Calculated properties

formula & symmetry & case & theory & remark & result \\
\hline
h-BN & - & Si–Si defect pair ($\mathrm{Si_{B}}$–$\mathrm{Si_{B}}$), at the measured lattice, charge +1, spin 1/2, about C1 symmetry, nucleus: Si with 3 N at 1.69 to 1.71 Å, part of the defect and with the most spin & DD-PBE0 on HSE06 geometries & - & spin density integrated over the atom's Voronoi cell 0.597 electrons \\
Mo_Si substitutional defect at the coincidence-site interface of tetragonal-phase MoSi$_2$(110) and N-terminated WC-structured TaN(0001) & - & antisite defect on an Si site 0.7 Å off the interface plane, 1 antisite per 0.71 nm², 4:9 surface-cell ratio, 0.1° in-plane rotation, TaN under 2.8% and 2.5% strain & DFT-r2SCAN & not checked against measurements; an idealized interface, with no sites tried inside the TaN; the antisite atom relaxes over 1 Å off that site & energy of the segregated solute minus that of the solute on a substitutional site in bulk MoSi$_2$ -2.05 eV \\
gaseous NbF5(OMe2) & - & name: (dimethyl ether)pentafluoroniobium & r²SCAN-D4//ωB97X-D3(BJ) & not checked against measurements & ionization energy without geometry relaxation 11.26 eV; adiabatic ionization energy (AIE) with the cation as a loose complex of fragments 10.08 eV; E(neutral) − E(anion) with both at the neutral equilibrium geometry 0.50 eV; adiabatic electron affinity 1.09 eV; VDE (anion) 1.73 eV \\
amorphous oxide with a metal composition of In:Ga:Zn = 1:2:1 & - & O atom (bonded to 2 In, 1 Ga and 1 Zn; to 2 In and 1 Ga without the defect; 3.25 Å from the defect) at interstitial H (charge +1; as a hydroxyl; nearest metals Ga at 2.5 Å, Zn at 2.5 Å, Zn at 2.6 Å, In at 2.8 Å and Ga at 3.0 Å) & DFT-r2SCAN & such values missed their lab check; a learned potential made the glass & oxygen-17 quadrupolar coupling C_Q 2.42 MHz; electric field gradient asymmetry parameter 0.87 \\
zinc-blende InP & F-43m & interstitial H, charge 0, spin 1/2, about C3v symmetry, nucleus: P with 4 In at 2.55 to 2.58 Å, 2.58 Å from the atom with the most spin, mean of 3 alike & DFT-HSE06 & this charge is never the stable one; the isotropic part lacks core polarization & A$_{iso}$(³¹P) 166 MHz; dipolar ³¹P hyperfine coupling T (A∥ = A$_{iso}$ + 2T) 18.6 MHz \\
zinc-blende GaAs & F-43m & interstitial N, charge +1, Cs symmetry, local vibrational mode: the 2nd highest of 3 & DFT-r2SCAN & the structure may be metastable in r2SCAN & Δω$_{harm}$ (¹⁴N → ¹⁵N at the defect N) -19.4 cm^-1 \\
a bilayer of GaSe-type Ga2SeTe (Se-Ga-Ga-Te from the bottom) sliding from AbbA BccB to AbbA CaaC stacking & - & sites lettered from the bottom, anions in capitals & r²SCAN+rVV10 & not checked against measurements & sliding barrier (out of AbbA CaaC stacking) 13.48 meV per unit cell \\
the reaction Si2H6* → 2 SiH3* on Ru(10-15) precovered with 2.4 Me-amd per nm² & - & 1.69 nm² cell, Me-amd: N,N'-dimethylacetamidinate & harmonic transition-state theory on RPBE//rev-vdW-DF2 & the barrier may be far too high, as the path may not begin at the reactant's lowest pose; any barrier to entering the layer is left out; only an estimate, as no saddle converged & base-10 logarithm of the reaction probability per incident gas molecule at 300 °C, if not blocked by the layer 0.0 \\
monoclinic HfO$_2$ & P2$_1$/c & N–Ti defect pair ($\mathrm{N_{i}}$–$\mathrm{Ti_{Hf}}$), total spin moment of 0 μB in the +1 charge state and 1 μB in the 0 charge state, with a metastable structure in the 0 charge state & DD-r²SCAN & one charge is never the lowest (negative U); such values missed their lab check & E$_{rel}$ (q = +1, from the q = 0 geometry) 0.98 eV; Huang–Rhys factor on the q = +1 potential energy surface, starting from the q = 0 structure 18; effective phonon frequency ħΩ for charge state +1 in the +1/0 configuration coordinate diagram 47 meV; E$_{rel}$ (q = 0, from the q = +1 geometry) 1.00 eV; Huang–Rhys factor on the q = 0 potential energy surface, starting from the q = +1 structure 19; effective phonon frequency ħΩ for charge state 0 in the +1/0 configuration coordinate diagram 45 meV \\
Co at the coincidence interface of Cu(111) with Mo(110) & - & one solute atom per 1.11 nm², matched at 10:8 surface cells, rotated by 5.3°, Mo strained by 0.3% and -1.7% & RPBE & the same calculation in r2SCAN missed its lab check; an idealized interface, with no sites tried inside the Mo; the conductor would break within itself first & Rice-Wang change in work of separation per solute atom, solute on the Cu fracture surface (negative if embrittling) 0.37 eV \\
θ-Al$_2$O$_3$ & C2/m & H at an interstitial site ($\mathrm{H_{i}}$), net spin moment: 1 μB for charge 0, 0 μB for charge -1 & HISS + one-dimensional multiphonon theory with HSE06 coupling & one charge is never the lowest (negative U); from an extrapolated curve; near or past the s-wave limit, so it only shows fast capture; such values missed their lab check badly, and real capture can be far faster & direct multiphonon hole capture cross-section at 300 K, charge state -1 2.5e-15 cm² \\
hydrogenated amorphous silicon (a-Si:H) containing 10% hydrogen (H$_{12}$Si$_{108}$ supercell) & - & reaction Si-Si + H2S → Si-SH + H-Si of one molecule with one Si-Si bond, at one 2.45 Å bond picked for a low product, with the attacked Si bonded to 1 H and 3 Si, and the leaving Si to 4 Si at angles of 109°, 119° and 122° to the bond & PBE0-D3(BJ) on r²SCAN+rVV10 geometries & barely checked against measurements; a learned potential made the glass; other bonds change too; probably about 0.2 eV too low, to judge by coupled cluster on molecules & transition-state energy above the molecule's lowest state beside the bond 1.58 eV \\
Ni$_3$Al & Pm$\bar{3}$m & I at an interstitial site ($\mathrm{I_{i}}$), I_Al plus the kicked-out Al atom, p_I2 = 1 bar, competing compounds not considered & PBEsol on rescaled r²SCAN geometries & not checked against measurements; run without spin, though r2SCAN would give the crystal moments; the lowest interstitial has a host atom off its site, which may take a high barrier to reach; in the undisturbed crystal it would dissolve less, bind to vacancies much more strongly and perhaps move faster; the small cell strains the interstitial, raising its energy & log₁₀ solubility of I (I/host atomic ratio) at 100 °C -82.3; log₁₀ solubility of I (I/host atomic ratio) at 400 °C -47.2; log₁₀ solubility of I (I/host atomic ratio) at 800 °C -30.8 \\
rhombohedral YOF & R$\bar{3}$m & Ba substitutional on Y ($\mathrm{Ba_{Y}}$) & r²SCAN with HSE06 band edges + a polaron self-interaction correction & a charge may not be stable; this method missed its lab check on levels & ZPL (e⁻ capture at q = 0) 5.12 eV; d$_{FC}$ (electron capture, initial charge state 0) 1.23 eV; ⟨ħω⟩ (e⁻ capture, initial q = 0) 43 meV; lower bound on the HR factor for electron capture at charge 0 28.9; classical barrier for electron capture by multiphonon emission at a center of charge 0 3.07 eV; emission linewidth at 300 K for electron capture by the 0 charge state 0.66 eV \\
pristine molybdenum (110) substrate & - & Co atom (bonded to H and 4 C, and to 3 Mo of the surface) of intact adsorbed dicobalt hexacarbonyl tert-butylacetylene, surface concentration Γ = 0.65 nm⁻² & r²SCAN+rVV10 & partly dissociated, with a bond stretched by over 18% & interatomic distance between bonded Co and H atoms 1.60 Å; length of the shortest cobalt–carbon bond 1.75 Å; maximum Co–C bond length 2.06 Å; d$_{min}$(Co_ads–Mo_surf) 2.58 Å; maximum bond length r$_{max}$(Co–Mo_surf) 2.72 Å; height relative to the topmost heavy atom of the surface before adsorption 2.2 Å \\
monoclinic ZrO$_2$ & - & N at an interstitial site ($\mathrm{N_{i}}$), net spin moment: 1 μB for charge +2, 0 μB for charge +1 & HISS & other motions may carry the capture; such barriers missed their lab check, and real ones can be far lower & Marcus electron-capture barrier, q = +2 0.22 eV \\